{"formula": "Pt3PdGeSi3", "sg": "Pm", "case": "Al substituting for Si (next to 2 Ge, 1 Pd and 5 Pt), 16.7% Al", "xc": "DFT-PBEsol", "a-axis lattice constant [Å]": 5.583, "b-axis lattice constant [Å]": 3.605, "c-axis length [Å]": 6.050, "average nearest-neighbor distance at the 8-coordinate dopant site [Å]": 2.651, "lattice volume change on a per-atom basis [%]": 0.292}